Calculated properties

Within rev-vdW-DF2, the band of the bend of CH bonded to two C and Pt (mixed with the C-C stretch of CH bonded to two C and Pt; the 3rd highest in wavenumber of 6 such; one mode per cell) at the reacting site after the step Pt(MeCp)Me3 → C9H15Pt* + H* (Pt(MeCp)Me3 dissociates at a C-H bond of the ring's methyl) on Ir(111), with a quarter layer of O in fcc hollows (2×2) (1.0 nm² cell) (remark: not checked against measurements; the product may have lower forms) is found to have a surface-normal component of the infrared intensity per cell of 0.6 km/mol.
a regular O atom near the interface of SiO2 on Si0.5Ge0.5(001) strained to Si (0.1 Å into the Si0.5Ge0.5 from interface 2, total charge +1, reaction: H in a bond of the channel → H on the interface's O) was studied in HISS (remark: one path at one site in one model; more than one step, with one saddle converged; not checked against measurements), where its barrier for the forward reaction equals 1.79 eV and its energy of the transition state relative to the final state equals 1.77 eV.
an unsupported 6-cation-layer ZrO2 (001) slab cleaved from the tetragonal P42/nmc phase (indexing cell 3.6 Å × 3.6 Å × 5.2 Å, NH3 uptake of 1 per 26 Å² per side) was studied in r²SCAN+rVV10 (remark: not checked against measurements; the film left that phase as it relaxed, and what it became depends on the search; the bare film is only metastable), where its binding energy per adsorbed NH3 relative to the pristine film (negative for favorable binding) equals -1.394 eV.
Within PBEsol (partly with r²SCAN force constants) + T-matrix and Boltzmann transport, Rh on Si's site in diamond cubic Si in Fd-3m (neutral, 1 unpaired electron, 1e20 defects/cm³, 300 K, relaxation-time approximation) (remark: the same calculation in r2SCAN missed its lab check; leaves out scattering by the defect's spin or reorientation; rough, as its electronic state depends on the k-points) is found to have an upper cutoff frequency for 50% of the cumulative phonon thermal conductivity of 2.9 THz and a phonon mean free path Λ corresponding to a normalized cumulative thermal conductivity of 50% of 86 nm.
gaseous LaCl3(NCMe) (name: (acetonitrile)trichlorolanthanum) was studied in G0W0@ωB97X-D3(BJ)//ωB97X-D3(BJ) (remark: not checked against measurements), where its binding energy of occupied level 1 counted down from the HOMO, degenerate levels counted once equals 10.7 eV, its binding energy of occupied level 2 counted down from the HOMO, degenerate levels counted once equals 11.0 eV, its binding energy of occupied level 3 counted down from the HOMO, degenerate levels counted once equals 11.4 eV, its binding energy of occupied level 4 counted down from the HOMO, degenerate levels counted once equals 14.7 eV, its binding energy of occupied level 5 counted down from the HOMO, degenerate levels counted once equals 16.4 eV and its binding energy of occupied level 6 counted down from the HOMO, degenerate levels counted once equals 17.9 eV.
Within HSE06 hybrid DFT, a scandium atom occupying a silicon lattice site (Sc_Si) in zinc-blende SiC (3C polytype, charge 0, spin 1/2, about C3v symmetry, nucleus: C with 4 Si at 1.88 to 1.89 Å, 2.82 Å from the atom with the most spin, mean of 3 alike) is found to have an isotropic ¹³C hyperfine coupling constant of 12.1 MHz, a ¹³C anisotropic hyperfine parameter b (A∥ = a + 2b) of 6.67 MHz, a Voronoi spin population of the atom of 0.059 electrons, a s-orbital spin population in the atom's PAW sphere of 0.003 electrons and a p-projected spin magnetization within the atom's PAW sphere of 0.035 electrons.
Ca migration by the vacancy mechanism in TaSi2 in P6222 (on Si's site, paired with a vacancy of Si) was studied in r2SCAN meta-GGA (remark: not checked against measurements), where its Eb(solute–vacancy), with Eb > 0 for attraction equals 1.47 eV.
The etch step *OH + *OH → *O + H2O(g) (H2O forming from OH and a neighbouring OH; once the site has reacted with 2 HBr) on bare anatase TiO2(101) (1.16 nm² cell) was studied in transition-state theory on r²SCAN+rVV10 (remark: not checked against measurements; the initial surface may have a lower form; the products lie above the transition state), where its common logarithm of the barrier-crossing rate coefficient in s⁻¹ at 25 °C equals -0.7, its common logarithm of the barrier-crossing rate coefficient in s⁻¹ at 250 °C equals 4.9 and its common logarithm of the barrier-crossing rate coefficient in s⁻¹ at 600 °C equals 7.8.
Within r2SCAN meta-GGA, a Si vacancy near the interface of SiO2 on Si0.75Ge0.25(001) strained to Si (0.9 Å into the Si0.75Ge0.25 from interface 1, at a site bonded to 2 O + 2 Si) (remark: one site in one model; the defect moves or rebonds away from this site; includes a wider rearrangement of the stack; its rebonding leaves an atom further out short of a bond; not converged with the cell's size; the same calculation in HSE06 missed its lab check) is found to have an effective Hubbard correlation energy U of the defect at charge -1 of 0.38 eV.
An O atom (bonded to 1 In, 1 Ga and 1 Zn; 2.56 Å from the defect) at interstitial H (charge +1; as a hydroxyl; nearest metals Zn at 2.5 Å, Ga at 2.6 Å, In at 2.6 Å, In at 2.7 Å and In at 2.7 Å) in amorphous 2:3:1 indium-gallium-zinc oxide was studied in r2SCAN meta-GGA (remark: such values missed their lab check; a learned potential made the glass), where its ¹⁷O quadrupolar coupling constant C_Q equals 5.19 MHz and its EFG tensor asymmetry equals 0.41.
An arsenic–arsenic defect pair (As_N–As_N) in wurtzite GaN in P63mc (charge +1, spin 1/2, about Cs symmetry, nucleus: Ga with 3 N at 1.92 to 1.93 Å and 1 As at 2.29 Å, 2.29 Å from the atom with the most spin, mean of 2 alike) was studied in PBEsol on HSE06 geometries (remark: the isotropic part lacks core polarization), where its Fermi contact term for ⁶⁹Ga equals -18.2 MHz and its anisotropic part (A∥ − a_iso)/2 of the ⁶⁹Ga hyperfine interaction equals -0.87 MHz.
an α-In2Se3-type monolayer of Ga2S2Se (S-Ga-S-Ga-Se from the bottom) (the polar form is the one with its fourfold metal below, in a form that is polar, but stacked as AbBaC, on the polar form's lattice) was studied in r²SCAN+rVV10 (remark: not checked against measurements), where its ΔE relative to the polar phase equals 7.90 meV per 5-atom cell.